First-principles data

ordered Ga<sub>0.75</sub>Al<sub>0.25</sub>Sb (Cm); GW (G0W0 from PBE); theoretical E<sub>g</sub> (direct): 0.884 eV
Ag<sub>4</sub>Au<sub>3</sub>In<sub>5</sub> (P3m1), under biaxial strain of +1% in the (0001) plane, other dimensions fixed; PBE+D3(BJ); average nearest-neighbour interatomic distance: 2.938 Å; minimum first-shell distance around Ag: 2.842 Å; longest Ag bond length in the first coordination shell: 3.117 Å
AsPPbSi (R3m), P = 4 GPa; r2SCAN+rVV10; mean magnitude of the group velocity on the Fermi surface: 10.83 10⁵ m/s
AuC<sub>2</sub>GaO<sub>6</sub> (R-3); PBE; theoretical electronic band gap: 1.5 eV